First-principles data

Q: What does PBE0-D3(BJ) give for the gas-phase reaction Mg(OiPr)2 + NH3 → Mg(NH2)(OiPr) + iPrOH (remark: not checked against measurements)?
A: The ΔH_rxn at 298 K is 58.2 kJ mol⁻¹ and the reaction entropy at a temperature of 298 K and a pressure of 1 bar is 37 J/(mol K).

Q: What does PBE0-D3(BJ)//ωB97X-D3(BJ) give for the gas-phase dissociative electron attachment e⁻ + Zr(MeCp)2Me(OMe) → Zr(MeCp)Me(OMe)⁻ + MeCp (remark: not checked against measurements)?
A: The thermochemical onset at 0 K is 3.66 eV.

Task: estimate the HSE06 result for a substitutional Sn impurity at the Al site (Sn_{Al}) in sapphire (Al2O3) (lowest-energy configuration for each charge state) (remark: not checked against measurements).
Answer: relaxation volume in charge state +1 with the Fermi level at the valence band maximum 9.0 Å^3, V_rel (q = +1, EF = CBM) 17.2 Å^3, strain derivative of the defect formation energy, dE_f/dε, for biaxial tension in the (001) plane, q = +1, EF at the VBM -159 meV/% and formation energy change per unit tensile strain under [100] uniaxial stress, q = +1, EF at the valence band maximum -56 meV/%

Task: estimate the rev-vdW-DF2 result for Ta(C2H5)Cl4(ads) → TaCl4(ads) + C2H5(ads) on Al3Ta(110) with Al termination.
Answer: r(Ta···C) of the scissile bond in the transition structure 3.16 angstrom, imaginary frequency of the transition state (magnitude, rigid slab) 68 cm-1, net QTAIM charge on the adsorbate in the transition state -2.37 e and ΔZPE‡ (forward) -0.04 eV

Task: estimate the PBEsol (partly with r2SCAN force constants) + T-matrix and Boltzmann transport result for a substitutional P impurity at the In site (P_{In}) in wurtzite InN (space group P6_3mc) (q = +2, defect density 1×10²⁰ cm⁻³, without phonon-carrier scattering, orientational average) (remark: the same calculation in r2SCAN missed its lab check on dopants that give free carriers; the defect's scattering is probably a little low; the host's gap nearly or wholly closes in this functional).
Answer: phononic thermal conductivity kph at 200 K 78.8 W/(m·K), phononic thermal conductivity kph at 400 K 41.5 W/(m·K) and phononic thermal conductivity kph at 600 K 28.9 W/(m·K)

Q: What does PBEsol on HSE06 geometries give for F on O's site next to interstitial F in InGaZnO4 (space group P2/m) (Ga and Zn ordered in rows, charge +2, spin 1, on the O site with 2 Ga and 2 Zn at a mean 1.99 Å, about C1 symmetry, nucleus: O with 1 Ga at 1.94 Å and 2 Zn at 2.05 Å, with the most spin) (remark: the defect's images may have set the spin's place)?
A: The isotropic hyperfine interaction with the oxygen-17 nucleus is -11.0 MHz, the b(¹⁷O) in A∥ = a + 2b is -34.4 MHz, the ¹⁷O quadrupolar coupling constant CQ is -5.38 MHz and the Voronoi spin population of the atom is 0.452 electrons.

Q: What does PBEsol ΔSCF on r2SCAN+rVV10 geometries give for a Zn atom (in ClZn; bonded to Cl, and to 3 Cu of the surface) of reacted ZnCl2 (split into ClZn (on Cu) and Cl (on Cu)) on bare (111)-oriented copper surface (surface coverage 1.14 nm⁻²) (remark: not checked against measurements; other products may be lower)?
A: The zinc 2p3/2 core-electron binding energy shift (ΔCEBE) from Zn bonded to 2 Cl in gaseous ZnCl2, after addition of the work function of the surface without adsorbate is -4.34 eV.

Task: estimate the LDA result for TiO2 in the rutile structure with Hf occupying 1 of the Ti sites in 8 formula units ((101) film coherently strained to RuO2, space group P-1, ideal rutile axes) (remark: not checked against measurements; for one orientation of the dopants).
Answer: lattice constant a 4.596 angstrom, length of lattice vector b 4.430 angstrom, length of lattice vector c 2.970 angstrom, cell volume per formula unit 30.22 Å^3 and greatest deviation of any interaxial angle from 90° 1.8 °

Q: What does r2SCAN+rVV10 give for adsorbed SiCl4 on 4H-SiC(000-1):H with every surface C site bearing one H (molecular adsorbate, areal density 1.02 nm⁻²)?
A: The q_ads (Bader, net) is -0.01 e and the shift in the local vacuum level above the surface upon adsorption is -0.02 eV.

Task: estimate the r2SCAN result for interstitial Cu at the Σ13 (510)[001] symmetric tilt grain boundary in diamond-cubic Si (charge +1, one solute atom per 1.51 nm²) (remark: not checked against measurements; no finite-size charge correction).
Answer: E_seg at the most stable segregation site, relative to an interstitial site in bulk Si (negative if bound) -0.50 eV

Task: estimate the r2SCAN result for Mo on Zr's site in ZrO2 (space group Pca21).
Answer: Bader charge of the Mo atom in charge state +2 2.87 e, Bader charge of the Mo atom in charge state +1 2.62 e, Bader charge of the Mo atom in charge state 0 2.33 e, Bader charge of the Mo atom in charge state -1 1.96 e, Bader charge of the Mo atom in charge state -2 1.64 e and Bader charge of the Mo atom in charge state -3 1.27 e

Q: What does r2SCAN give for an O atom (bonded to 1 In and 2 Ga; 2.95 Å from the defect) at interstitial H (charge -1; as H on metal; nearest metals In at 2.0 Å, In at 2.0 Å, In at 2.3 Å, Zn at 3.0 Å and Zn at 3.0 Å) in amorphous multicomponent oxide with In, Ga and Zn cations in a mole ratio of 4:2:3 (remark: such values missed their lab check; a learned potential made the glass; usually not the lowest form at this charge; includes a lasting rearrangement of the glass)?
A: The C_Q (e²qQ/h) of ¹⁷O is 5.14 MHz and the ηQ is 0.45.

Task: estimate the B3LYP-D4/C-PCM result for the second transition state in the aqueous cleavage of the Si-O bond of Si(CH3)(OH)2-OSi(OH)3 (a cluster model of a low-k organosilicate) by OH⁻ (3 further explicit waters, etchant at 1 mol/L, associative path; at this point: Si-O breaks).
Answer: Si-O bond distance (bond to the leaving group) 2.255 angstrom and unsigned wavenumber of the imaginary mode 135 cm-1

Q: What does PBEsol give for wurtzite AlN co-doped with Sr (25% of cation sites) and Ti (25% of cation sites) (fully relaxed, single Al24Sr12Ti12N48 SQS, single domain) (remark: not checked against measurements)?
A: The C11 is 213 GPa, the C12 is 118 GPa, the C13 is 95 GPa, the C33 is 179 GPa and the C44 is 65 GPa.

Task: estimate the optB86b-vdW result for monolayer SnS2 on a polar monolayer of CuInP2Se6 (√3×√3 on 1×1 cells, rotated by 30°, the polar layer strained to fit, the polar layer's dipole towards SnS2, which lies on its side with the Cu) (remark: not checked against measurements).
Answer: valence band discontinuity (Ev of SnS2 minus Ev of the polar layer) -1.235 eV, energy of the highest SnS2 valence state with respect to the vacuum underneath the polar layer -6.967 eV and conduction band minimum of SnS2 relative to the vacuum level below the polar layer -5.395 eV

Q: What does B2GP-PLYP-D3(BJ)//ωB97X-D3(BJ) give for the gas-phase dissociative ionization e⁻ + ScBr → Sc + Br⁺ + 2 e⁻ (remark: not checked against measurements; includes a large, rough spin-orbit shift; a ground state's spin is unsure)?
A: The thermochemical onset at 0 K is 15.49 eV.

Q: What does r2SCAN ΔSCF on r2SCAN+rVV10 geometries give for a Zn atom (bonded to 2 C, and to 2 Al and 2 Ru of the surface) of intact adsorbed ZnEt2 on bare RuAl(110) (coverage 1.00 per nm²) (remark: its lab check passed, but had no case like this; its calibration, in a metal, may not carry over; at best metastable, as a reacted form is lower)?
A: The Zn 2p3/2 BE (vs. EF, one-point calibration to experiment) is 1021.42 eV.

Task: estimate the RPBE on rescaled r2SCAN geometries result for F bound to the Si vacancy in Pd2Si (space group P-62m) (the lowest of the inequivalent Si sites, F next to 1 Si, host Si displaced off the lattice sites) (remark: not checked against measurements).
Answer: ZPE-uncorrected E_bind(F_i–vacancy) with attraction taken as positive 0.62 eV and F–vacancy binding energy (relative to interstitial F, positive for attraction, with r2SCAN ZPE correction) 0.63 eV

Task: estimate the PBE0-D3(BJ)//ωB97X-D3(BJ) result for the gas-phase dissociative electron attachment e⁻ + InMe(OMe) → In(OMe)⁻ + CH3 (remark: not checked against measurements).
Answer: thermochemical onset at 0 K 0.45 eV

Q: What does HSE06 on r2SCAN geometries give for a Ga atom (neighbours O at 1.82, 1.86, 1.86 and 1.87 Å; nearest metal Ga at 3.11 Å; 4.95 Å from the defect) at an O vacancy holding one H (charge 0; as H on metal; the missing O was bonded to 3 Ga; nearest metals Ga at 1.1 Å, Ga at 1.8 Å, Ga at 3.0 Å, Ga at 3.5 Å and Ga at 3.7 Å) in Ga2O3 in the amorphous state (remark: a learned potential made the glass; this form is never the stable one in HSE06)?
A: The local s spin magnetization inside the PAW sphere is 0.001 electrons, the on-site p spin magnetisation within the PAW radius is 0.001 electrons and the local d spin magnetization in the PAW sphere is 0.000 electrons.

Q: What does PBE0-D3(BJ)/SMD//B3LYP-D4 give for aqueous-phase Si–H bond breaking induced by HF2⁻ in the Si(GeH3)2F–H cluster representing SiGe (microsolvated by 3 extra waters, 1 mol/L etchant, associative route, not the most favorable path found) (remark: this method missed its lab check; rough, as a constrained structure stands in for a saddle)?
A: The activation free energy at 25 °C (largest rise from the reactants or any earlier minimum) is 62.5 kJ mol⁻¹.

Task: estimate the PBEsol result for t-phase Hf0.5Zr0.5O2 (P42/nmc) with 6.25% Gd (cation-site basis) and 1.56% compensating O vacancies (O-site basis) (on a (001) polar-phase template at -2% epitaxial strain, in its own energetically favored orientation, one Hf15Zr15Gd2O63 quasirandom configuration) (remark: not checked against measurements).
Answer: ε∞ (mean) 5.31

Q: What does DD-PBE0 on HSE06 geometries give for a substitutional Cu impurity at the Ti site (Cu_{Ti}) in rutile TiO2 (charge 0, spin 3/2, about C1 symmetry, nucleus: Cu with 6 O at 1.96 to 1.99 Å, part of the defect and with the most spin) (remark: transition-metal guests' couplings missed their lab check; a lower, rearranged state exists; the orbital term is left out, and may be large)?
A: The axial hyperfine parameter b of copper-63 (A∥ = a_iso + 2b) is -9.07 MHz.

Task: estimate the TASK result for L10 ZnNi (remark: not checked against measurements).
Answer: AFS (sum of spin-up and spin-down) 31.3 Å⁻², Fermi velocity averaged over the Fermi surface 8.82 ×10⁵ m/s and density of states at the Fermi level 0.260 states/(eV atom)

Q: What does r2SCAN+rVV10 give for butanal adsorbed on bare TiN(100) (1.16 nm² cell)?
A: The minimum O(molecule)–Ti(surface) distance is 1.83 angstrom, the minimum C(molecule)–Ti(surface) distance is 2.26 angstrom, the max. Δd/d0 of the molecule's C-O bonds on adsorption is 19 % and the net molecular charge in the adsorbed state (Bader partitioning) is -1.01 e.

Task: estimate the LDA result for wurtzite GaN co-doped with Zn (8.33% of cation sites) and Zr (8.33% of cation sites) ((0001) film, in-plane biaxial strain 0%, a single quasi-random Ga40Zn4Zr4N48 configuration) (remark: not checked against measurements).
Answer: a 3.197 angstrom and unit-cell dimension along the c axis 5.156 angstrom

Task: estimate the r2SCAN result for one oxygen atom introduced into the amorphous Ta4N structure (in one cell, at the highest saddle of the easiest endless path, with nearby atoms Ta 2.02, Ta 2.05, Ta 2.08, Ta 2.09 Å away) (remark: a learned potential made the glass; no mode is imaginary here, as the unstable one also moves the host).
Answer: O vib. freq. (lowest of 3, fixed host) 120 cm-1, frequency of the second-lowest of the three oxygen vibrational modes with the host held fixed 498 cm-1 and O vibrational frequency (frozen host, highest of three modes) 590 cm-1

Task: estimate the rev-vdW-DF2 result for adsorbed cyclo-CH(CH2CH3)CH2CH2CH2CH2CH2 on the (0001) surface of ruthenium.
Answer: maximum C-C bond length within the adsorbate 1.53 angstrom and d_C–H of the adsorbed species 1.14 angstrom

Q: What does HSE06 on r2SCAN geometries give for a Zn atom (bonded to 4 O; 1.97 Å from the defect) at an O vacancy (charge 0; the missing O was bonded to 1 In, 1 Ga and 1 Zn; nearest metals In at 1.9 Å, Zn at 2.0 Å, Ga at 2.0 Å, Zn at 3.2 Å and Zn at 3.3 Å) in amorphous multicomponent oxide with In, Ga and Zn cations in a mole ratio of 1:1:4 (remark: such values missed their lab check; a learned potential made the glass; it may ionize in a larger cell)?
A: The ⁶⁷Zn quadrupole coupling constant (C_Q) is 17.2 MHz.

Task: estimate the harmonic transition-state theory on r2SCAN+rVV10//rev-vdW-DF2 result for the reaction CH3CH(CH3)NCH(O)CHNCH(CH3)CH3* → iPr-dad* + O* on Ni(111) (iPr-dad: 1,4-diisopropyl-1,4-diazabutadiene) (remark: the same calculation in rev-vdW-DF2 missed its lab check on barriers; its magnetic state may differ from rev-vdW-DF2's).
Answer: log10 of the forward rate constant in s⁻¹ at 200 °C 8.9, log10 of the forward rate constant in s⁻¹ at 300 °C 9.7, log10 of the forward rate constant in s⁻¹ at 400 °C 10.2 and log10 of the site-normalized backward rate constant in s⁻¹ at unit coverages, 300 °C 0.6

Task: estimate the optB88-vdW//r2SCAN+rVV10 result for H2O adsorbed on a full inhibitor layer of acetylacetone (enol) (bound by Hacac + OH* → C5H7O2* + H2O; 2.8 per nm²) on model native oxide of Cu: Cu2O(100), bridging OH coverage 5.6 per nm² (1.43 nm² periodic slab model) (remark: r2SCAN+rVV10 missed its lab check on layers' densities and losses).
Answer: energy of molecular adsorption, with negative values meaning bound -0.49 eV

Task: estimate the HSE06 result for the complex formed by a substitutional Sn impurity at the Si site and a substitutional N impurity at the O site (Sn_{Si}–N_{O}) in α-quartz SiO2 (space group P3_221) (charge 0, spin 1/2, about C1 symmetry, nucleus: Sn with 3 O at 1.91 to 1.92 Å and 1 N at 1.99 Å, part of the defect, 1.99 Å from the atom with the most spin) (remark: the isotropic part lacks core polarization).
Answer: Fermi contact term of the ¹¹⁹Sn hyperfine interaction 507 MHz and axial component b of the tin-119 hyperfine tensor (A∥ = A_iso + 2b) -13.6 MHz